## Ga2MgGeN4 in I-42m, antisite Mg on the Ga sublattice (Mg_Ga)
HSE06 results
remark: further charges may be stable
charge-state transition level (0/-) referenced to the VBM: 0.36 eV
charge-state transition level (0/-) under the CBM: 3.07 eV

## Sb2S3O12 in P2_1/c, Sn atom occupying a Sb lattice site (Sn_Sb), site 4e at 0.12 0.2 0.44
HSE06 results
charge-state transition level (+/-) referenced to the VBM: 1.92 eV
charge-state transition level (+/-) under the CBM: 3.66 eV

## Y6TeO12 in R-3, Y-site vacancy (V_Y)
HSE06 results
remark: further charges may be stable
charge-state transition level (+/0) referenced to the VBM: 1.61 eV
charge-state transition level (+/0) under the CBM: 3.14 eV
charge-state transition level (0/-) referenced to the VBM: 1.70 eV
charge-state transition level (0/-) under the CBM: 3.04 eV
charge-state transition level (-/3-) referenced to the VBM: 1.92 eV
charge-state transition level (-/3-) under the CBM: 2.83 eV

## m-HfO2, interstitial Li next to a Hf-site vacancy (Li_i–V_Hf)
HSE06 results
remark: the host may rearrange around v_Hf–Li_i(+1)
charge-state transition level (+/-) referenced to the VBM: 1.49 eV
charge-state transition level (+/-) under the CBM: 4.19 eV

## GaYS3 in Ama2, Ga-site vacancy (V_Ga)
r2SCAN+rVV10 with HSE06 band edges results
remark: further charges may be stable
charge-state transition level (3+/+) referenced to the VBM: 0.33 eV
charge-state transition level (3+/+) under the CBM: 2.52 eV
charge-state transition level (+/-) referenced to the VBM: 1.46 eV
charge-state transition level (+/-) under the CBM: 1.39 eV
charge-state transition level (-/2-) referenced to the VBM: 2.01 eV
charge-state transition level (-/2-) under the CBM: 0.83 eV

## ZnBr2 in I41/acd, Nd on Zn's site
r2SCAN+rVV10 with HSE06 band edges results
remark: 4f levels left out
charge-state transition level (+/0) referenced to the VBM: 3.52 eV
charge-state transition level (+/0) under the CBM: 0.99 eV

## 2H-YCuO2 in P63/mmc, interstitial O
HSE06 results
charge-state transition level (0/-) referenced to the VBM: 1.72 eV
charge-state transition level (0/-) under the CBM: 2.23 eV
charge-state transition level (-/2-) referenced to the VBM: 2.32 eV
charge-state transition level (-/2-) under the CBM: 1.63 eV

## AuAsO4 in C2/c, Au-site vacancy (V_Au)
HSE06 results
charge-state transition level (+/-) referenced to the VBM: 1.98 eV
charge-state transition level (+/-) under the CBM: 1.73 eV
charge-state transition level (-/2-) referenced to the VBM: 3.22 eV
charge-state transition level (-/2-) under the CBM: 0.50 eV
charge-state transition level (2-/3-) referenced to the VBM: 3.60 eV
charge-state transition level (2-/3-) under the CBM: 0.11 eV

## SrGeTeO6 in P312, Cr atom occupying a Te lattice site (Cr_Te)
HSE06 results
remark: further charges may be stable
charge-state transition level (-/2-) referenced to the VBM: 3.39 eV
charge-state transition level (-/2-) under the CBM: 1.73 eV
charge-state transition level (2-/3-) referenced to the VBM: 5.11 eV
charge-state transition level (2-/3-) under the CBM: 0.02 eV

## zinc blende BN, B-site vacancy next to a Be atom occupying a B lattice site (V_B–Be_B)
r2SCAN results
remark: Be_B–v_B(-3) may not be converged; Be_B–v_B can rearrange into a lower defect
charge-state transition level (2-/3-) referenced to the VBM: 2.87 eV

## β-Si3N4, Si-site vacancy next to a P atom occupying a Si lattice site (V_Si–P_Si)
PBE0 results
remark: P_Si–v_Si(-5) may not be converged; P_Si–v_Si can rearrange into a lower defect
charge-state transition level (3-/5-) referenced to the VBM: 6.09 eV

## bixbyite In2O3, Zn atom occupying an In lattice site (Zn_In)
PBE0 results
remark: the host may rearrange around Zn_In(+1)
charge-state transition level (+/0) referenced to the VBM: 0.99 eV

## chalcopyrite SnZnN2, Gd atom occupying a Zn lattice site (Gd_Zn)
HSE06 results
remark: 4f levels left out
charge-state transition level (+/0) referenced to the VBM: 1.17 eV
charge-state transition level (+/0) under the CBM: 0.00 eV

## WSr3O6 in R-3, vanadium atom occupying a W lattice site, site 3a at 0 0 0
DD-RSH-CAM results
remark: further charges may be stable
charge-state transition level (+/-) referenced to the VBM: 2.77 eV
charge-state transition level (+/-) under the CBM: 3.59 eV
charge-state transition level (-/2-) referenced to the VBM: 3.70 eV
charge-state transition level (-/2-) under the CBM: 2.66 eV

## AlZnSbTe in R3m, Mg atom occupying an Al lattice site (Mg_Al)
r2SCAN+rVV10 with HSE06 band edges results
charge-state transition level (0/-) referenced to the VBM: 0.05 eV
charge-state transition level (0/-) under the CBM: 2.00 eV

## Rb2PtC4N4 in Imma, Pt-site vacancy (V_Pt)
HSE06 results
charge-state transition level (2+/+) referenced to the VBM: 1.49 eV
charge-state transition level (2+/+) under the CBM: 1.99 eV
charge-state transition level (+/0) referenced to the VBM: 2.22 eV
charge-state transition level (+/0) under the CBM: 1.26 eV

## Sr6SeS5 in C2/m, S interstitial (S_i)
HSE06 results
charge-state transition level (2+/+) referenced to the VBM: 0.00 eV
charge-state transition level (2+/+) under the CBM: 3.35 eV
charge-state transition level (+/0) referenced to the VBM: 0.19 eV
charge-state transition level (+/0) under the CBM: 3.16 eV
charge-state transition level (0/2-) referenced to the VBM: 3.25 eV
charge-state transition level (0/2-) under the CBM: 0.11 eV

## NbGaSr2O6 in I4/m, N atom occupying an O lattice site (N_O), site 4e at 0 0 0.25
HSE06 results
charge-state transition level (3+/2+) referenced to the VBM: 0.66 eV
charge-state transition level (3+/2+) under the CBM: 4.30 eV
charge-state transition level (2+/-) referenced to the VBM: 1.64 eV
charge-state transition level (2+/-) under the CBM: 3.32 eV

## monoclinic ZrO2 in P2_1/c, interstitial Cl (Cl_i)
r2SCAN with HSE06 band edges results
remark: further charges may be stable
charge-state transition level (3+/+) referenced to the VBM: 1.35 eV
charge-state transition level (3+/+) under the CBM: 3.85 eV
charge-state transition level (+/0) referenced to the VBM: 1.80 eV
charge-state transition level (+/0) under the CBM: 3.41 eV
charge-state transition level (0/-) referenced to the VBM: 1.89 eV
charge-state transition level (0/-) under the CBM: 3.32 eV

## Ta3NaO8 in Ibam, O interstitial (O_i)
r2SCAN with HSE06 band edges results
charge-state transition level (3+/2+) referenced to the VBM: 0.53 eV
charge-state transition level (3+/2+) under the CBM: 3.70 eV
charge-state transition level (2+/0) referenced to the VBM: 0.93 eV
charge-state transition level (2+/0) under the CBM: 3.30 eV
charge-state transition level (0/2-) referenced to the VBM: 2.85 eV
charge-state transition level (0/2-) under the CBM: 1.38 eV

## thortveitite-type Zn2P2O7, Zn interstitial (Zn_i)
r2SCAN with HSE06 band edges results
remark: further charges may be stable
charge-state transition level (2+/0) referenced to the VBM: 4.33 eV
charge-state transition level (2+/0) under the CBM: 1.61 eV

## P2Te2O9 in Cc, Sn atom occupying a Te lattice site (Sn_Te), site 4a at 0.03 0.47 0.06
HSE06 results
remark: further charges may be stable
charge-state transition level (0/2-) referenced to the VBM: 3.33 eV
charge-state transition level (0/2-) under the CBM: 1.74 eV

## MgAg2SiTe4 in I-42m, Mg-site vacancy (V_Mg)
r2SCAN+rVV10 with HSE06 band edges results
remark: further charges may be stable
charge-state transition level (0/-) referenced to the VBM: 0.10 eV
charge-state transition level (0/-) under the CBM: 1.32 eV
charge-state transition level (-/2-) referenced to the VBM: 0.42 eV
charge-state transition level (-/2-) under the CBM: 1.00 eV

## InAlTe3 in Cc, Al vacancy
HSE06 results
charge-state transition level (+/0) referenced to the VBM: 0.26 eV
charge-state transition level (+/0) under the CBM: 1.34 eV
charge-state transition level (0/-) referenced to the VBM: 0.42 eV
charge-state transition level (0/-) under the CBM: 1.19 eV
charge-state transition level (-/2-) referenced to the VBM: 1.21 eV
charge-state transition level (-/2-) under the CBM: 0.39 eV

## BiAgSCl2 in Cmcm, antisite Cl on the S sublattice (Cl_S)
HSE06 results
charge-state transition level (+/-) referenced to the VBM: 1.74 eV
charge-state transition level (+/-) under the CBM: 0.22 eV

## wurtzite AlN in P6_3mc, C atom occupying a N lattice site next to a Be atom occupying an Al lattice site (C_N–Be_Al)
PBE0 results
charge-state transition level (0/-) referenced to the VBM: 2.13 eV
charge-state transition level (-/2-) referenced to the VBM: 3.28 eV

## rhombohedral TiBaO3, La atom occupying a Ba lattice site (La_Ba)
HSE06 results
remark: further charges may be stable
charge-state transition level (+/0) referenced to the VBM: 3.60 eV
charge-state transition level (+/0) under the CBM: 0.60 eV

## MgCaBaSbP in Cmc2_1, Sb-site vacancy (V_Sb)
r2SCAN+rVV10 with HSE06 band edges results
remark: further charges may be stable
charge-state transition level (2+/+) referenced to the VBM: 0.44 eV
charge-state transition level (2+/+) under the CBM: 0.85 eV
charge-state transition level (+/0) referenced to the VBM: 1.28 eV
charge-state transition level (+/0) under the CBM: 0.02 eV

## AlGa7As8 in F-43m, Si atom occupying a Ga lattice site (Si_Ga), site 4a at 0 0 0
DD-RSH-CAM results
remark: further charges may be stable
charge-state transition level (+/0) referenced to the VBM: 1.64 eV
charge-state transition level (+/0) under the CBM: 0.00 eV

## cubic GaSb, Sb-site vacancy next to a Zn atom occupying a Ga lattice site (V_Sb–Zn_Ga)
HSE06 results
charge-state transition level (2+/0) referenced to the VBM: 0.10 eV
charge-state transition level (2+/0) under the CBM: 0.65 eV

## Al5As3S3 in Pmm2, C atom occupying an As lattice site (C_As), site 1c at 0.5 0 0.26
HSE06 results
charge-state transition level (0/-) referenced to the VBM: 0.08 eV
charge-state transition level (0/-) under the CBM: 2.23 eV

## ZnCaOS in P6_3mc, Zn-site vacancy (V_Zn)
HSE06 results
remark: further charges may be stable
charge-state transition level (4+/2+) referenced to the VBM: 0.26 eV
charge-state transition level (4+/2+) under the CBM: 3.78 eV
charge-state transition level (2+/0) referenced to the VBM: 0.90 eV
charge-state transition level (2+/0) under the CBM: 3.14 eV
charge-state transition level (0/2-) referenced to the VBM: 1.56 eV
charge-state transition level (0/2-) under the CBM: 2.48 eV